DFT results

gamma-Li3PS4 / GW (G0W0 from r2SCAN) / theoretical smallest valence-to-conduction band separation at the same k-point: 4.96 eV / VBM quasiparticle weight Z: 0.78 / quasi-particle pole strength at the conduction band bottom: 0.81
trigonal Ag3Mg2SbO6 (P3112, No. 151) / hybrid DFT (HSE06) / theoretical smallest valence-to-conduction band separation at the same k-point: 2.35 eV / theoretical Eg^SOC: 2.34 eV / theoretical smallest direct gap including spin–orbit coupling (SOC): 2.34 eV
monoclinic BaZrMoN4 (P21/m, No. 11) / DFT (r2SCAN) / theoretical smallest valence-to-conduction band separation at the same k-point: 1.99 eV
orthorhombic Cs3CuCl5 (Ibam, No. 72) / hybrid DFT (HSE06) / theoretical smallest valence-to-conduction band separation at the same k-point: 2.33 eV
monoclinic BaMnS3 (C2/c, No. 15) / hybrid DFT (HSE06) / theoretical smallest valence-to-conduction band separation at the same k-point: 0.85 eV
rhombohedral K2TlRhCl6 (R-3, No. 148) / hybrid DFT (HSE06) / theoretical smallest valence-to-conduction band separation at the same k-point: 2.94 eV / theoretical Eg^SOC: 2.85 eV / theoretical smallest direct gap including spin–orbit coupling (SOC): 2.87 eV
trigonal LiZnAlF6 (P-31c, No. 163) / hybrid DFT (HSE06) / theoretical smallest valence-to-conduction band separation at the same k-point: 8.45 eV / theoretical Eg^SOC: 8.43 eV
rhombohedral Ca3CdCl8 (R-3m, No. 166) / hybrid DFT (HSE06) / theoretical smallest valence-to-conduction band separation at the same k-point: 5.21 eV / theoretical Eg^SOC: 5.20 eV
monoclinic YAtBr2 (C2/m, No. 12) / hybrid DFT (HSE06) / theoretical smallest valence-to-conduction band separation at the same k-point: 4.02 eV / theoretical Eg^SOC: 3.10 eV / theoretical smallest direct gap including spin–orbit coupling (SOC): 3.39 eV
CsNaPbCl6 (P312) / r2SCAN+rVV10 / theoretical smallest valence-to-conduction band separation at the same k-point: 2.25 eV / theoretical Eg^SOC: 2.23 eV
trigonal Ag2NpSe3 (P31m, No. 157) / hybrid DFT (HSE06) / theoretical smallest valence-to-conduction band separation at the same k-point: 1.69 eV
orthorhombic AgZrF5 (Immm, No. 71) / GW (G0W0 from r2SCAN) / theoretical smallest valence-to-conduction band separation at the same k-point: 7.05 eV / VBM quasiparticle weight Z: 0.79 / quasi-particle pole strength at the conduction band bottom: 0.87 / theoretical Eg^SOC: 6.52 eV / theoretical smallest direct gap including spin–orbit coupling (SOC): 6.94 eV
monoclinic KBeGaCl4 (P21/m, No. 11) / hybrid DFT (HSE06) / theoretical smallest valence-to-conduction band separation at the same k-point: 5.48 eV / theoretical Eg^SOC: 5.15 eV
A-site-ordered perovskite NdCu3Fe4O12 / hybrid DFT (HSE06) (remark: 4f levels left out) / theoretical smallest valence-to-conduction band separation at the same k-point: 2.11 eV
Ag2Mn3Br8 (R-3m) / hybrid DFT (HSE06) / theoretical smallest valence-to-conduction band separation at the same k-point: 3.68 eV
monoclinic Pb2CuNpO6 (C2/m, No. 12) / hybrid DFT (HSE06) / theoretical smallest valence-to-conduction band separation at the same k-point: 3.01 eV
monoclinic Cs2Tl3Br5 (C2/m, No. 12) / hybrid DFT (HSE06) / theoretical smallest valence-to-conduction band separation at the same k-point: 3.58 eV / theoretical Eg^SOC: 3.35 eV / theoretical smallest direct gap including spin–orbit coupling (SOC): 3.41 eV
FeAl2Se3S (P1) / DFT (r2SCAN) / theoretical smallest valence-to-conduction band separation at the same k-point: 0.90 eV
tetragonal La2CoTi3O10 (I-4m2, No. 119) / r2SCAN+U / theoretical smallest valence-to-conduction band separation at the same k-point: 2.45 eV
Ba2ErNbO6 (Fm-3m) / hybrid DFT (HSE06) (remark: 4f levels left out) / theoretical smallest valence-to-conduction band separation at the same k-point: 4.50 eV
triclinic C6H7BrClN (P-1, No. 2) / hybrid DFT (HSE06) / theoretical smallest valence-to-conduction band separation at the same k-point: 4.91 eV / theoretical Eg^SOC: 4.71 eV
Ho3TaO7 (C2221) / DFT (r2SCAN) (remark: 4f levels left out) / theoretical smallest valence-to-conduction band separation at the same k-point: 4.25 eV / theoretical Eg^SOC: 3.93 eV / theoretical smallest direct gap including spin–orbit coupling (SOC): 4.15 eV
rhombohedral Na2CeCl6 (R-3, No. 148) / r2SCAN+rVV10 / theoretical smallest valence-to-conduction band separation at the same k-point: 1.94 eV
tetragonal Rb4OsO4 (I4/m, No. 87) / hybrid DFT (HSE06) / theoretical smallest valence-to-conduction band separation at the same k-point: 2.29 eV